Simulation summary

Compound	Symmetry	Method	Largest single-site spin moment (m_max) [μ_B]
orthorhombic K3VO3F2	Fmm2, orthorhombic	r2SCAN meta-GGA	0.000
monoclinic sodium vanadium chromium oxide (NaVCr3O8)	Cm, monoclinic	r2SCAN meta-GGA	2.760